First-principles data

Crystal, System, Method, Remark, A_iso(⁵⁵Mn) [MHz], Axial hyperfine constant b(⁵⁵Mn) (A∥ = A_iso + 2b) [MHz]
rutile titanium(IV) oxide, "point defect Mn_Ti, charge +1, spin 2, about C1 symmetry, nucleus: Mn with 6 O at 1.86 to 1.96 Å, part of the defect and with the most spin", HSE06, "transition-metal guests' couplings missed their lab check; a lower, rearranged state exists; the orbital term is left out, and may be large", -103, 2.41
wurtzite gallium mononitride, "H_i-Mn_Ga associate, charge 0, spin 5/2, about C3v symmetry, nucleus: Mn with 1 H at 1.90 Å and 4 N at 2.00 to 2.46 Å, part of the defect and with the most spin", HSE06, "transition-metal guests' couplings missed their lab check; the orbital term is left out, and may be large", -22.0, -5.24